DFT results

zinc-blende GeSi (space group F-43m), Ga on Si's site, ordered model, charge -1, no free-carrier scattering, 1e20 defects/cm³; r2SCAN + T-matrix and Boltzmann transport (remark: this method missed its lab check on dopants that give free carriers; the real, disordered material conducts heat much less well); avg. phonon-defect relaxation rate 1/τ_def (f = 0.5 THz): 0.0048 ns⁻¹; avg. phonon-defect relaxation rate 1/τ_def (f = 1 THz): 0.092 ns⁻¹; avg. phonon-defect relaxation rate 1/τ_def (f = 1.5 THz): 0.71 ns⁻¹; avg. phonon-defect relaxation rate 1/τ_def (f = 2 THz): 6.1 ns⁻¹; avg. phonon-defect relaxation rate 1/τ_def (f = 3 THz): 60 ns⁻¹; avg. phonon-defect relaxation rate 1/τ_def (f = 4 THz): 31 ns⁻¹
a-In–Ga–Zn–O with cation ratio In:Ga:Zn = 1:1:4, O atom (bonded to 2 In and 1 Zn; 3.51 Å from the defect) at an O vacancy (charge 0; the missing O was bonded to 1 In, 1 Ga and 1 Zn; nearest metals In at 1.1 Å, Zn at 1.8 Å, Ga at 2.9 Å, Zn at 3.1 Å and Zn at 3.3 Å); HSE06 on r2SCAN geometries (remark: such values missed their lab check; a learned potential made the glass); ¹⁷O C_Q: 5.92 MHz
Cr single atom + V_S(top) + V_S(bottom), same column, in free-standing 1H-TaS2 monolayer, at its landing site; rev-vdW-DF2 (remark: the same calculation in r2SCAN+rVV10 missed its lab check); perpendicular distance from the mid-plane of the sheet: 2.07 Å
gas-phase reaction Se(OtBu)2 → Se(OH)(OtBu) + Me2C=CH2; CCSD(T)//PBE0-D3(BJ) (remark: not checked against measurements); Δ‡H at 298 K (one step): 225.1 kJ mol⁻¹
SiI2* on Co/Si-terminated CoSi(100); optB88-vdW//rev-vdW-DF2 (remark: the same calculation in rev-vdW-DF2 missed its lab check; some starts fell apart, so it may be short-lived); E_ads (negative if bound): -3.42 eV; formation energy (gas-phase references: HI, SiH4, H2): -3.55 eV
gaseous 1,3-diisopropyltriazene (Htriaz), C atom (bonded to H, N and 2 C; C-N 1.46 Å, C-C 1.52 to 1.53 Å), isolated gas-phase molecule; PBEsol ΔSCF on r2SCAN+rVV10 geometries; C 1s binding energy (referenced to the vacuum level, calibrated to one measured line): 291.78 eV; C 1s binding energy shift relative to C bonded to 4 H in gas-phase CH4: 0.94 eV
gas-phase reaction Mo(EtCp)(CO)2(NO) + NH3 → Mo(NH2)(CO)2(NO) + EtCpH; transition-state theory on r2SCAN-D4//PBE0-D3(BJ) (remark: not checked against measurements; the saddle lies below the separated products; the barrier from the reactants' complex may be much higher); log10 of the pseudo-first-order rate constant in s⁻¹ at 100 Pa of co-reactant and 200 °C: -14.1; log10 of the pseudo-first-order rate constant in s⁻¹ at 100 Pa of co-reactant and 300 °C: -11.2; log10 of the pseudo-first-order rate constant in s⁻¹ at 100 Pa of co-reactant and 400 °C: -9.2
one extra H2O molecule (intact or dissociated into two OH groups) in low-density a-InGaZnO4 (4.75 g/cm³), at a site beside a void where it rests at charge 0 as two hydroxyls, with O bonded to Zn at 2.00 Å, In at 2.30 Å, In at 2.51 Å, and O bonded to Zn at 2.01 Å, In at 2.19 Å; hybrid DFT (HSE06) (remark: a learned potential made the glass; not checked against measurements, and a related check on crystals missed; one site in one model); relative energy of the two-OH form (intact molecule taken as zero): -0.16 eV